First-principles data

According to PBE, zinc at the silicon position (site 4 of 4) in monoclinic Pt3IrSi4 (space group Pm) (1 in every 16 substituted) has a N(E) within ~0.4 eV of EF of 0.224 states/eV per atom.
According to PBE, a (100) surface slab of BeLiAs (approximately 9 Å thick, indexed in the ordered unit cell, with Zn on the outermost Li sites) has a N(E) within ~0.2 eV of EF of 0.156 states/eV per atom.
According to PBE, the monoclinic Sn2Ni3Sb2 (001) surface (space group C2/m) (10.2-Å-thick slab) (remark: doubtful: it includes the strain energy of another functional's geometry) has a specific surface energy of 0.6 J m⁻².
At the r2SCAN level, trigonal Cd2SeTe (space group P3m1) shows a unit-cell parameter a of 4.488 Å, a lattice parameter c of 7.344 Å, a ρ_calc of 5.591 g/cm3, an average nearest-neighbor distance of 2.706 Å and a min. internuclear distance of 2.659 Å.